## trigonal Ge2Y2Te5 (P-3m1)
rVV10 results
lowest optical-branch frequency at the BZ center (negative for an imaginary mode): -43.86 1/cm

## Ga4TeSe3 (P3m1), +1% uniaxial strain along [0001]
PBE+D3(BJ) results
lowest optical-branch frequency at the BZ center (negative for an imaginary mode): 21.31 1/cm

## monoclinic ordered Mg0.125Cd0.375Zn0.5O (Pm)
MACE-MPA-0 (machine-learned potential) results
lowest optical-branch frequency at the BZ center (negative for an imaginary mode): 43.11 1/cm

## trigonal AlLuO3 (aluminum lutetium oxide) (P3m1), at the lattice parameters of ScLuO3
GGA-PBE results
lowest optical-branch frequency at the BZ center (negative for an imaginary mode): 124.2 1/cm
direction-averaged optical dielectric constant: 4.238

## rutile (titania), (001)-plane biaxial strain: -1.5%
GGA-PBE results
lowest optical-branch frequency at the BZ center (negative for an imaginary mode): -79.95 1/cm

## hexagonal sodium antimonide (P6_3/mmc), uniaxially strained by +2% along [1-100]
vdW-DF-cx results
lowest optical-branch frequency at the BZ center (negative for an imaginary mode): 43.07 1/cm

## trigonal zirconium ditelluride (P-3m1), at the lattice parameters of RhTe2
PBE+D3(BJ) results
lowest optical-branch frequency at the BZ center (negative for an imaginary mode): 145.8 1/cm

## trigonal ordered Mg0.25Zn0.75S0.75Te0.25 (P3m1), uniaxial [11-20] strain of +3%, laterally clamped
GGA-PBEsol results
lowest optical-branch frequency at the BZ center (negative for an imaginary mode): 42.89 1/cm

## trigonal ordered AlSe0.75S0.25 (P3m1)
PET-OMAD-S+D3(BJ) (machine-learned potential) results
lowest optical-branch frequency at the BZ center (negative for an imaginary mode): -41.91 1/cm

## ordered Sn0.5Ge0.5Se2, atomically thin sheet, biaxial in-plane strain ε = +2.4%
GGA-PBE results
lowest optical-branch frequency at the BZ center (negative for an imaginary mode): 64.57 1/cm

## tetragonal ordered YSc0.5In0.5N2 (I4/mmm)
GGA-PBEsol results
lowest optical-branch frequency at the BZ center (negative for an imaginary mode): 113.1 1/cm

## rock-salt niobium monocarbide (Fm-3m), (001)-plane biaxial strain: +0.75%
GGA-PBE results
lowest optical-branch frequency at the BZ center (negative for an imaginary mode): 497.9 1/cm

## trigonal ordered CdS0.5Se0.5 (P3m1), uniaxially strained by +0.75% along [0001]
Stillinger-Weber (force field) results
lowest optical-branch frequency at the BZ center (negative for an imaginary mode): 84.39 1/cm

## tetragonal ordered AlP0.6As0.4 (I-4m2)
PET-OMat-S+D3(BJ) (machine-learned potential) results
lowest optical-branch frequency at the BZ center (negative for an imaginary mode): 77.44 1/cm

## orthorhombic ordered Hf0.25Zr0.75Si (Pmmm)
PET-OMAD-S (machine-learned potential) results
lowest optical-branch frequency at the BZ center (negative for an imaginary mode): -59.10 1/cm

## hexagonal CaAuAs (calcium gold arsenide) (P6_3/mmc), (10-10)-plane biaxial strain: +2%
vdW-DF-cx results
lowest optical-branch frequency at the BZ center (negative for an imaginary mode): -37.01 1/cm